{"compound": "dititanium nitride", "space_group": "P42/mnm", "system": "vacancy-mediated cadmium diffusion, on the Ti sublattice, in a pair with one Ti vacancy", "method": "DFT-r2SCAN", "magnetic moment of the cadmium atom in the minimum-energy configuration [Bohr magnetons]": 0, "relaxation volume in the lowest-energy state [Å3]": 2.0, "d_min(Cd-N) in the lowest-energy configuration [Å]": 2.45, "d_min(Cd-Ti) in the lowest-energy configuration [Å]": 2.73}